[rev-vdW-DF2] Ti2Se3Te [P3m1], I substituting for Se (site 3 of 3), 1 in 12 (remark: doubtful): average DOS within approximately ±0.4 eV of the Fermi level = 0.610 states/eV per atom